a free-standing (011) film of 12 cation layers cut from polar orthorhombic (Pca21) Hf0.5Zr0.5O2 (polar axis c, Hf and Zr in alternate planes, bare, faces named by its polarization as cut) was studied in r2SCAN+rVV10 (remark: not checked against measurements; the film left that phase as it relaxed, and what it became depends on the search), where its mean bond length of oxygen with 3 cation neighbours on the positively polarised face equals 2.15 Å and its mean Bader partial charge on oxygen atoms bridging 3 cations at the face toward which the polarization points equals -1.31 e. a free-standing (011) slab of polar orthorhombic (Pca21) HfO2 with 4 cation layers (polar axis: c, cell area: 37 Å², adsorbed H2O: 3 per face, H⁺ moved from positive to negative face: 1) was studied in r2SCAN+rVV10 (remark: not checked against measurements), where its mean bond length of oxygen with 3 cation neighbours on the positively polarised face equals 2.10 Å, its mean Bader partial charge on oxygen atoms bridging 3 cations at the face toward which the polarization points equals -1.31 e, its mean M–(μ_1-OH) distance on the P+ side equals 2.06 Å, its average Bader charge of OH coordinated to 1 cation on the positively polarized surface equals -0.68 e, its mean bond length ⟨d⟩ between OH and its 2 cation neighbours on the face with positive bound charge equals 2.15 Å and its avg. Bader partial charge of OH (bound to 2 cations, positive polar surface) equals -0.69 e. a free-standing (101) slab of polar orthorhombic (Pca21) ZrO2 with 8 cation layers (polar axis: c, cell area: 37 Å², adsorbed H2O: 4 per face, H⁺ moved from positive to negative face: 1) was studied in r2SCAN+rVV10 (remark: not checked against measurements), where its mean bond length of oxygen with 3 cation neighbours on the positively polarised face equals 2.12 Å, its mean Bader partial charge on oxygen atoms bridging 3 cations at the face toward which the polarization points equals -1.30 e, its mean M–(μ_1-OH) distance on the P+ side equals 2.13 Å, its average Bader charge of OH coordinated to 1 cation on the positively polarized surface equals -0.69 e, its mean bond length ⟨d⟩ between OH and its 2 cation neighbours on the face with positive bound charge equals 2.17 Å and its avg. Bader partial charge of OH (bound to 2 cations, positive polar surface) equals -0.71 e. Within r2SCAN+rVV10, the 4-cation-layer free-standing (0001) slab of hexagonal wurtzite ZnO (P63mc) (bare, faces named by its polarization as cut) (remark: not checked against measurements; the film left that phase as it relaxed, and what it became depends on the search) is found to have an average bond length d_avg of O coordinated to 3 metal atoms at the surface with negative polarization charge of 1.87 Å and a mean atoms-in-molecules (AIM) charge per O atom bonded to 3 cations at the negative (P−) polar face of -1.26 e. a freestanding 10-cation-layer (-201) slab cleaved from bulk C2/m β-Ga2O3 (pristine surface, indexed using lattice parameters 12.2, 3.0 and 5.8 Å) was studied in r2SCAN+rVV10 (remark: not checked against measurements), where its average bond length of 3-fold coordinated surface O equals 1.89 Å, its average Bader charge of 3-fold coordinated surface O equals -1.26 e, its average bond length of 4-fold coordinated surface O equals 2.04 Å and its average Bader charge of 4-fold coordinated surface O equals -1.31 e. a substrate-free film with 8 layers of cations cut parallel to (-201) from a theta-phase Al2O3 crystal (C2/m) (pristine surface, indexed using lattice parameters 11.8, 2.9 and 5.6 Å) was studied in r2SCAN+rVV10 (remark: not checked against measurements), where its average bond length of 3-fold coordinated surface O equals 1.80 Å and its average Bader charge of 3-fold coordinated surface O equals -1.65 e. Within r2SCAN+rVV10, an isolated TiO2(112) slab of 6 cation layers cleaved from bulk anatase (I41/amd) (per face and per 29 Å² cell: 1 O exchanged, each for 2 Cl) (remark: not checked against measurements) is found to have an average bond length of 3-fold coordinated surface O of 1.94 Å and an average Bader charge of 3-fold coordinated surface O of -1.17 e.